Calculated properties

PET-OMAD-S (machine-learned potential) predicts that AuInSn (space group Amm2) (+2% uniaxial strain along [001]) has an E_strained − E_unstrained of 0.951 meV per atom and a uniaxial tensile stress (negative in compression) of 0.633 GPa.
PBE+D3(BJ) predicts that a sheet of Ga6Te3Se2S (+6% uniaxial strain along a shortest lattice vector) has an E_strained − E_unstrained of 20.67 meV per atom and a 2D uniaxial stress σ (positive in tension) of 3.290 N/m.
DFT-LDA predicts that a 2D form of BiOI (+3% uniaxial strain along a shortest lattice vector, other dimensions held) has an E_strained − E_unstrained of 6.483 meV per atom and a 2D uniaxial stress σ (positive in tension) of 2.607 N/m.
PET-MAD-S 1.6 (machine-learned potential) gives rhombohedral nickel tin lead sulfide (Ni3SnPbS2) (space group R-3m, No. 166) (+2% biaxial strain in the (0001) plane) an E_strained − E_unstrained of 3.368 meV per atom and a mean biaxial stress (tension positive) of 1.554 GPa.
DFT (PBEsol) predicts that Sn3Si5 (space group Cmm2) (-1% uniaxial strain along [100]) has an E_strained − E_unstrained of 0.901 meV per atom and a uniaxial tensile stress (negative in compression) of -0.997 GPa.
DFT (PBE) gives vacancy-ordered double perovskite Rb2SnBr6 (space group Fm-3m) (+1% biaxial strain in the (110) plane, other dimensions held) an E_strained − E_unstrained of 0.360 meV per atom and a mean biaxial stress (tension positive) of 0.204 GPa.
PET-OMAD-S (machine-learned potential) predicts that a 2D form of niobium sulfide (Nb5S8) (+0.8% biaxial strain in its plane) has an E_strained − E_unstrained of 1.465 meV per atom and a mean normal membrane stress (tension positive) of 2.022 N/m.
DFT (PBEsol) predicts that monoclinic ordered Sc0.5In0.5N (space group C2/m, No. 12) (+3% biaxial strain in the (001) plane, other dimensions held) (remark: doubtful) has an E_strained − E_unstrained of 27.28 meV per atom.
PET-OMAD-S (machine-learned potential) gives Al4PSbAs2 (space group I-4) (+2.4% biaxial strain in the (001) plane) an E_strained − E_unstrained of 8.009 meV per atom and a mean biaxial stress (tension positive) of 2.202 GPa.
r2SCAN meta-GGA predicts that trigonal ordered Ge0.875Si0.125 (space group P3m1, No. 156) (-2.25% uniaxial strain along [11-20], other dimensions held) has an E_strained − E_unstrained of 5.815 meV per atom and a uniaxial tensile stress (negative in compression) of -3.816 GPa.
r2SCAN meta-GGA gives cubic Lu2Si2O7 (space group Fd-3m, No. 227) (+0.5% uniaxial strain along [110]) an E_strained − E_unstrained of 0.220 meV per atom and a uniaxial tensile stress (negative in compression) of 1.856 GPa.
DFT (PBEsol) gives CuPt-ordered GaAs0.5Sb0.5 (-1.5% uniaxial strain along [0001]) an E_strained − E_unstrained of 2.057 meV per atom and a uniaxial tensile stress (negative in compression) of -1.629 GPa.
MACE-MPA-0 (machine-learned potential) gives monoclinic IrPdGeSi (space group Pm, No. 6) (+2.4% biaxial strain in the (100) plane, other dimensions held) an E_strained − E_unstrained of 17.56 meV per atom and a mean biaxial stress (tension positive) of 7.034 GPa.
PET-MAD-S 1.6 (machine-learned potential) predicts that hexagonal hafnium ruthenium phosphide (HfRuP) (space group P-62m, No. 189) (-3% biaxial strain in the (11-20) plane, other dimensions held) has an E_strained − E_unstrained of 40.59 meV per atom and a mean biaxial stress (tension positive) of -15.82 GPa.
MACE-MPA-0 (machine-learned potential) predicts that orthorhombic Ru-Ir-Cu-Al compound RuIrCu6Al8 (space group Cmmm, No. 65) (+1% uniaxial strain along [100], other dimensions held) has an E_strained − E_unstrained of 0.754 meV per atom and a uniaxial tensile stress (negative in compression) of 1.789 GPa.
PET-MAD-S 1.6 (machine-learned potential) gives Nb2CuAl (space group Pmmm) (+2% biaxial strain in the (001) plane) an E_strained − E_unstrained of 9.906 meV per atom and a mean biaxial stress (tension positive) of 4.752 GPa.
r2SCAN meta-GGA predicts that Cd2Hg2SeTe3 (space group R3m) (+1.5% biaxial strain in the (0001) plane, other dimensions held) has an E_strained − E_unstrained of 4.434 meV per atom and a mean biaxial stress (tension positive) of 1.351 GPa.
PBEsol+D3 predicts that monoclinic Mg3Cd4SeTe6 (space group Cm, No. 8) (+1% biaxial strain in the (001) plane) has an E_strained − E_unstrained of 0.822 meV per atom and a mean biaxial stress (tension positive) of 0.416 GPa.
MACE-MPA-0 (machine-learned potential) predicts that hexagonal ordered YIn0.5Ga0.5O3 (space group P-6m2, No. 187) (+1% uniaxial strain along [11-20]) has an E_strained − E_unstrained of 0.584 meV per atom and a uniaxial tensile stress (negative in compression) of 1.361 GPa.
CHGNet 0.3.0+D3(BJ) (machine-learned potential) gives beta-Sn3N4 (space group P63/m, No. 176) (-4.5% uniaxial strain along [0001], other dimensions held) an E_strained − E_unstrained of 18.88 meV per atom and a uniaxial tensile stress (negative in compression) of -8.456 GPa.
PET-MAD-S 1.6 (machine-learned potential) predicts that orthorhombic titanium vanadium molybdenum nitride (Ti4V3MoN4) (space group Pmm2, No. 25) (-3% biaxial strain in the (010) plane) has an E_strained − E_unstrained of 32.73 meV per atom and a mean biaxial stress (tension positive) of -16.12 GPa.
PET-MAD-S 1.6 (machine-learned potential) gives monoclinic indium selenide (In6Se7) (space group P21/m, No. 11) (-2.25% biaxial strain in the (100) plane) an E_strained − E_unstrained of 5.816 meV per atom and a mean biaxial stress (tension positive) of -1.623 GPa.
MACE-MPA-0 (machine-learned potential) predicts that tetragonal Ti-V-Fe compound TiVFe2 (space group P4/mmm, No. 123) (+1% biaxial strain in the (001) plane) has an E_strained − E_unstrained of 1.956 meV per atom and a mean biaxial stress (tension positive) of 2.535 GPa.
SevenNet-l3i5+D3(BJ) (machine-learned potential) gives monoclinic ordered In0.75Ga0.125Al0.125N (space group Pm, No. 6) (-1.5% biaxial strain in the (001) plane, other dimensions held) an E_strained − E_unstrained of 6.897 meV per atom and a mean biaxial stress (tension positive) of -5.223 GPa.
MACE-MPA-0 (machine-learned potential) predicts that orthorhombic cobalt selenide (CoSe) (space group Cmcm, No. 63) (-2% biaxial strain in the (001) plane) has an E_strained − E_unstrained of 8.611 meV per atom and a mean biaxial stress (tension positive) of -4.534 GPa.
PET-MAD-S 1.6 (machine-learned potential) gives orthorhombic ordered Ge0.25Si0.75O2 (space group Immm, No. 71) (-0.75% biaxial strain in the (001) plane) an E_strained − E_unstrained of 2.350 meV per atom and a mean biaxial stress (tension positive) of -6.297 GPa.
PET-MAD-S 1.6 (machine-learned potential) gives orthorhombic Pd-Au compound Pd2Au (space group Immm, No. 71) (+4.5% shear strain between [100] and [010]) an E_strained − E_unstrained of 6.397 meV per atom and a τ_shear of 2.861 GPa.
EAM (force field) predicts that orthorhombic Pd-Au compound PdAu7 (space group Cmmm, No. 65) (-3% uniaxial strain along [100]) has an E_strained − E_unstrained of 5.096 meV per atom and a uniaxial tensile stress (negative in compression) of -3.502 GPa.
PET-OMat-S (machine-learned potential) predicts that InGa2Al3P6 (space group Pm) (+1.5% biaxial strain in the (010) plane) has an E_strained − E_unstrained of 4.804 meV per atom and a mean biaxial stress (tension positive) of 2.343 GPa.
r2SCAN meta-GGA predicts that tetragonal Pb3S2Se (space group I4/mmm, No. 139) (+1.5% uniaxial strain along [001]) has an E_strained − E_unstrained of 2.343 meV per atom and a uniaxial tensile stress (negative in compression) of 1.757 GPa.
PET-MAD-S 1.6 (machine-learned potential) gives CuGaPCl (space group R3m) (+4.5% uniaxial strain along [0001]) an E_strained − E_unstrained of 12.64 meV per atom and a uniaxial tensile stress (negative in compression) of 4.487 GPa.
MS2 predicts that monoclinic ordered Ga2.5Al0.5N2P (space group Cm, No. 8) (-1% biaxial strain in the (001) plane) has an E_strained − E_unstrained of 2.504 meV per atom and a mean biaxial stress (tension positive) of -2.860 GPa.